According to PBEsol, the (1 0 0) NaNO₂ surface (space group #44) (8.9 Å thick layer) has a surface energy per unit area of 0.19 J/m2.
According to PET-OMAD-S (machine-learned potential), the (010) surface of lautite (CuAsS) (space group Pnma) (7.5 Å film) has a surface energy per unit area of 0.46 J/m2.
According to WC, the (010) surface of ZrTaMo (space group Cmmm) (13.9 Å film) (remark: doubtful: it includes the strain energy of another functional's geometry) has a surface energy per unit area of 1.95 J/m2.
At the PBEsol level, the (100) surface of ZrGeSb (space group P4/nmm) (9.5 Å film) shows a surface energy per unit area of 1.52 J/m2.
According to MACE-MPA-0 (machine-learned potential), the (1 0 0) InBiGaAlSb₄ surface (space group #82) (9.6 Å thick layer) (remark: doubtful: the cell's symmetry or starting geometry may have kept it from a lower structure) has a surface energy per unit area of 0.36 J/m2.
According to PET-MAD-S 1.6 (machine-learned potential), the (1 1 0) half-Heusler LiCdAs surface (8.9 Å thick layer) has a surface energy per unit area of 0.59 J/m2.
According to r2SCAN+rVV10, the (110) surface of GeSiO4 (space group I41md) (4.3 Å film) has a surface energy per unit area of 1.39 J/m2.
At the SevenNet-l3i5 (machine-learned potential) level, the (0 0 1) ZrGeO₄ surface (space group #88) (5.3 Å thick layer) shows a surface energy per unit area of 0.86 J/m2.